We ran r2SCAN on AuCu7Pt (space group Imm2) and found that its maximum first-shell bond length around gold is 2.723 Å.
We ran r2SCAN on AuSi2 (space group Pbca) and found that its maximum first-shell bond length around gold is 2.558 Å.
When AlAu (space group P21/m) (+0.5% uniaxial strain along [001]) is calculated with r2SCAN, the maximum first-shell bond length around gold is 3.323 Å.
We ran r2SCAN on Au3PdSr4 (space group Pmm2) (+0.75% uniaxial strain along [001]) and found that its maximum first-shell bond length around gold is 3.370 Å and its average lateral strain is -0.224 %.